At the rVV10 level, a free-standing 2D crystal of WSnS2Te2 in #8 (1L) (remark: doubtful) shows a work function of 5.3 eV.

At the HSE06 hybrid DFT level, a (110) slab of Ti4CuZn (around 10 Å in thickness) (remark: doubtful: the cells may be in different spin or electronic states, so their differences needn't come from the stated change) shows a work function of 4.3 eV.

At the r2SCAN meta-GGA level, a (110)-oriented surface of MnIr2Al3 in #123 (d_slab = 8.3 Å) shows a work function of 4.8 eV.

At the DFT (PBEsol) level, a (010) slab of Ca3PdCu (thickness t ≈ 8 Å (ordered-cell indices)) shows a work function of 3.0 eV.